Simulation summary

According to r2SCAN+SOC, AlAgSr2 [P21/m, #11] has a volume of 32.9 Å³ per atom.
According to r2SCAN50, a neutral vacant P site in NiCs2P2S6 [P21/c, #14] (44-site supercell) has a computed widest gap near the Fermi level of 5.420 eV, a computed gap between filled and empty levels of 5.420 eV, a net spin moment of the cell of 5 μB and a largest spin moment on one atom of 1.779 μB.
According to r2SCAN, FeYB [P4/nmm, #129] has a magnetic moment of 0.39 μB per atom.
According to BEEF-vdW, a neutral vacant As site (site 1 of 2) in BiLa4As2Te [P2/m, #10] (32-site supercell) has a density of states within about 0.4 eV of the Fermi level of 0.507 states/eV per atom.
At the r2SCAN level, TaTi2SiC4 [P3m1] shows a computed band gap of 0.00 eV.
According to revTPSS, titanium ditelluride (TiTe2) [P63mc, #186] (remark: doubtful) has a density of states within about 0.4 eV of the Fermi level of 0.489 states/eV per atom.
According to r2SCAN, a neutral vacant Sc site (13-fold site) in Al3Sc9N2 [P-3m1, #164] (28-site supercell) has a density of states within about 0.4 eV of the Fermi level of 0.675 states/eV per atom.
According to HSE06, Mg8LaAg4 [I4/mmm] has a density of states within about 0.4 eV of the Fermi level of 0.438 states/eV per atom.
At the DD-PBE0 level, InRhNbLi [F-43m, #216] shows a computed band gap of 0.71 eV.
At the PBEsol level, the (010) SnCa2Se4 surface [Pbam, #55] (film 11.7 angstroms in thickness) shows an ionization energy of 5.15 eV.
According to r2SCAN, AgAuYMg [F-43m, #216] has an elastic constant C44 of 18.26 GPa, a Poisson's ratio (Hill average) of 0.395, a longitudinal speed of sound in a polycrystal of 3.572 km/s, a transverse speed of sound in a polycrystal of 1.491 km/s and an elastic Debye temperature of 182.8 K.
At the rev-vdW-DF2 level, a sheet of TiCl2 [Fmm2] (4 layers) shows a computed smallest direct gap of 1.040 eV.